When the solute Al on the (110) surface of Mo [Im-3m] (unreconstructed, with the step along [1-11], on the vicinal (5 4 -1) surface with terraces 11.5 Å wide, one Al per 8.1 Å of step, with Al as an adatom on the terrace) is calculated with GGA-PBEsol (remark: converged only to about 0.04 eV), the change in the work function from the clean surface's is -0.18 eV.